Calculated properties

crystal	space group	method	largest spin moment on one atom [μB]
In2MnZnF6	Fm-3m	DSH	4.543